formula & symmetry & system & theory & result \\
\hline
ZrMnPt$_2$ & I4/mmm, tetragonal & - & DFT-PBEsol & DOS near E$_F$ (about ±0.2 eV) 0.689 states/eV per atom; Fermi-surface average of v$_F$ 4.107 10⁵ m/s; electron spin polarization in an energy window around E$_F$ -49.18 %; Hill shear modulus 81.78 GPa; E$_{VRH}$ 215.0 GPa; elastic stiffness constant C$_{11}$ 246.0 GPa \\
V8Al & I4/mmm & - & DFT-PBEsol & DOS near E$_F$ (about ±0.2 eV) 1.350 states/eV per atom \\
TaNiP(100) slab & Pnma, orthorhombic & film thickness 12.1 Å & r2SCAN+rVV10 & DOS near E$_F$ (about ±0.2 eV) 0.540 states/eV per atom \\
HfNb2WN4 & P-6m2 & (11-20) surface, 7.4 Å film & DFT-PBEsol & DOS near E$_F$ (about ±0.2 eV) 0.471 states/eV per atom \\